Simulation summary

Formula & Case & Method & Remark & Result \\
\hline
(0001) face of beta-Si$_{3}$N$_{4}$ bearing 6.0 NH$_{2}$ and 6.0 NH species per square nanometre & surface N atom (bonded to 2 Si, and to Hf of the adsorbate; 1.4 Å below the adsorbate-free surface's top heavy atom) beside the adsorbed product of the step N-H* + HfCl4 → N-HfCl3* + HCl, 0.67 nm⁻² coverage & r2SCAN ΔSCF on r2SCAN+rVV10 geometries & its lab check passed, but had no case like this; the product may have lower forms & core-level N 1s binding energy (from the vacuum level of the adsorbate-free surface, calibrated to one measured line) 399.90 eV; core-level N 1s binding-energy shift (relative to the substrate's own line) -0.52 eV; initial-state part of the N 1s shift (relative to the substrate's own line) -0.34 eV; final-state (screening) part of the N 1s shift (relative to the substrate's own line) -0.18 eV \\
pristine iridium (111) substrate & N atom (in H3NSi3; bonded to 3 Si, and to Ir of the surface) of reacted trisilylamine (split into H3NSi3 (on Ir) and 6 × H (on Ir)), 0.98 nm⁻² coverage & PBEsol ΔSCF on r2SCAN+rVV10 geometries & its lab check passed, but had no case like this; other products may be lower & core-level N 1s binding energy (from the Fermi level, calibrated to one measured line) 397.68 eV \\